First-principles data

At the DFT-HSE06 level, CuSnSb in No. 156 shows a DOS within ~0.4 eV of E<sub>F</sub> of 0.357 states/eV per atom.
According to AM05, Mg<sub>2</sub>LaInSi in No. 107 (remark: doubtful: it includes the strain energy of another functional's geometry) has an E<sub>f</sub> of -0.38 eV/atom.
At the DFT-r2SCAN level, a neutral Al vacancy (site 1 of 3) in Sr2Pt3NiAl4 in P-4m2 (30-atom cell) shows a DOS within ~0.4 eV of E<sub>F</sub> of 0.474 states/eV per atom.
According to DFT-HSE06, the point defect V<sub>S</sub><sup>0</sup> (4-fold site) in Fe<sub>2</sub>TlS<sub>3</sub> in No. 63 (24-site supercell) (remark: doubtful: the cells may be in different spin or electronic states, so their differences needn't come from the stated change) has a net spin magnetisation per cell of 30 Bohr magnetons.
According to DFT-HSE06, the (110) surface of Fe5Ir in P4/mmm (7.9 Å film) has a calculated VBM–CBM gap of 0.00 eV.
According to DFT-PBEsol, ScSbTe in No. 62 has a bulk modulus K of 70 GPa.
At the rVV10 level, the point defect I<sub>Te</sub> (next to 3 Mo) in MoVS<sub>3</sub>Te in No. 156 (with 16.7% iodine) shows a DOS within ~0.4 eV of E<sub>F</sub> of 0.395 states/eV per atom, a spin polarization around the Fermi energy of -27.73 %, a net spin magnetisation per cell of 4.304 Bohr magnetons and a highest spin moment of any atom of 0.746 Bohr magnetons.
At the DFT-r2SCAN level, Y<sub>2</sub>Ni<sub>6</sub>B in No. 225 shows an a-axis length of 7.772 angstrom, a volumetric mass density of 7.653 g cm⁻³, a mean nearest-neighbor separation of 2.188 angstrom and a shortest interatomic contact of 2.027 angstrom.
According to HISS, the point defect V<sub>N</sub><sup>0</sup> in La<sub>2</sub>CoNiN in No. 123 (30-site supercell) has a DOS within ~0.4 eV of E<sub>F</sub> of 0.376 states/eV per atom.
According to r2SCAN+D3(BJ)-ATM+SOC, the (111) surface of Y6In2C in Fm-3m (5.6 Å film) has an E<sub>vac</sub> − E<sub>F</sub> of 3.69 eV.
At the DFT-r2SCAN level, the (0001) surface of Ti3Nb2Al2 in R-3m (13.3 Å film) shows a γ<sub>surf</sub> of 2.53 J m-2.
According to DFT-r2SCAN, the point defect H<sub>i</sub><sup>0</sup> in Hf<sub>3</sub>ZrC<sub>4</sub> in No. 123 (32-site supercell) has a DOS within ~0.4 eV of E<sub>F</sub> of 0.128 states/eV per atom.
According to AK13, ordered K$_{0.75}$Rb$_{0.25}$LiTe in I4mm (remark: doubtful) has a reciprocal of the direction-averaged inverse hole effective mass of 1.302 m_0.
At the DFT-PBEsol level, a (100) thin film of MgMnGe (t ≈ 8 Å, outermost Mg atoms replaced with Ga) shows a DOS within ~0.2 eV of E<sub>F</sub> of 0.579 states/eV per atom, a spin polarization around the Fermi energy of 11.71 % and a highest spin moment of any atom of 2.929 Bohr magnetons.
At the MS1 level, MnCoPtGa in No. 216 (remark: doubtful: it includes the strain energy of another functional's geometry) shows an E<sub>f</sub> of -0.63 eV/atom.
According to r2SCAN+SOC, the point defect Zn<sub>Mg</sub> in Ba<sub>2</sub>MgAu in No. 160 (on 1 of 7 sublattice sites) has a DOS within ~0.4 eV of E<sub>F</sub> of 0.913 states/eV per atom.
At the r2SCAN+D3(BJ) level, the point defect Ge<sub>C</sub> in AgNCO in No. 11 (on 1 of 8 sublattice sites) shows an a-axis length of 3.311 angstrom, a b-axis lattice constant of 6.056 angstrom, a unit-cell edge length c of 5.773 angstrom, a mean dopant–neighbour distance over the 2 closest atoms of 1.677 angstrom and an atomic volume change ΔΩ/Ω<sub>0</sub> of 1.691 %.
At the DFT-HSE06 level, a neutral Ti vacancy (next to 3 C, 2 N and 1 O) in Ti8C4N3O in R-3m (32-atom cell, from the pure elements) (remark: doubtful: it includes the strain energy of another functional's geometry) shows an E<sub>f</sub> of 5.15 eV.
At the SevenNet-l3i5 (machine-learned potential) level, a neutral O interstitial in Mg2AgF5 in Cmcm (48-atom cell, from the pure elements) shows an E<sub>f</sub> of 2.50 eV.
According to DFT-HSE06, the (100) face of IrPt<sub>4</sub>Pd<sub>3</sub> in No. 139 (9.7 Å thick film) (remark: doubtful: it includes the strain energy of another functional's geometry) has a γ<sub>surf</sub> of 2.02 J m-2.
At the DFT-r2SCAN level, the point defect Na<sub>Li</sub> (site 2 of 2) in Li<sub>2</sub>LaYTe<sub>4</sub> in No. 10 (on 1 of 8 sublattice sites) shows an a-axis length of 7.605 angstrom, a b-axis lattice constant of 4.470 angstrom, a unit-cell edge length c of 7.751 angstrom, a mean dopant–neighbour distance over the 6 closest atoms of 3.130 angstrom and an atomic volume change ΔΩ/Ω<sub>0</sub> of 1.348 %.
According to PET-OMat-S (machine-learned potential), the (11-20) surface of AgMnSe2 in R3m (3.7 Å film) (remark: not the ground state) has a γ<sub>surf</sub> of 0.16 J m-2.
According to DFT-r2SCAN, Y<sub>2</sub>Ru<sub>3</sub>PtSi<sub>4</sub> in No. 115 has an a-axis length of 4.118 angstrom and a unit-cell edge length c of 9.766 angstrom.
At the DFT-HSE06 level, Cd4ZnSeTe4 in Cm shows an a-axis length of 14.97 angstrom, a b-axis lattice constant of 4.519 angstrom, a unit-cell edge length c of 11.06 angstrom, a volumetric mass density of 5.622 g cm⁻³, a mean nearest-neighbor separation of 2.702 angstrom and an angle between the a and c axes of the conventional cell of 119.3 deg.